crystal & symmetry & system & method & result \\
\hline
K2 Na2 Po1 Se1 & P4/nmm & - & PET-MAD-S 1.6+D3(BJ) (machine-learned potential) & V/N 32 Å3/atom \\
Cu1 Pd1 Rh6 & C2/m & (001) biaxial strain, ε = -0.75% & HISS & calculated band-gap energy 0.0 eV \\